Task: estimate the hybrid DFT (HSE06) result for HfSn2GeO8 (space group Immm).
Answer: calculated largest E_g near the Fermi energy 3.299 eV and calculated electronic gap between occupied and empty levels 3.299 eV

Q: What does hybrid DFT (HSE06) give for Si substituting for O in rock-salt SrO (space group Fm-3m) (1 in 16)?
A: The calculated largest E_g near the Fermi energy is 1.238 eV, the calculated electronic gap between occupied and empty levels is 0.000 eV, the net spin magnetisation per cell is 2 μ_B and the largest on-site spin moment is 0.509 μ_B.
In experiments on undoped SrO (Fm-3m), the band gap is 5.7 eV.

Q: What does hybrid DFT (HSE06) give for Hf2SnGeO8 (space group #6)?
A: The calculated largest E_g near the Fermi energy is 4.006 eV and the calculated electronic gap between occupied and empty levels is 4.006 eV.

Q: What does HSE06+D3(BJ) give for a neutral Mo antisite on the Cl site (Mo_Cl) (site 3 of 3) in MoS2Cl3 (space group #14) (24-atom simulation cell) (remark: doubtful: the run may have ended in a false, metastable or unconverged electronic or spin state)?
A: The calculated largest E_g near the Fermi energy is 0.341 eV, the calculated electronic gap between occupied and empty levels is 0.000 eV, the net spin magnetisation per cell is 0.000 μ_B and the largest on-site spin moment is 1.430 μ_B.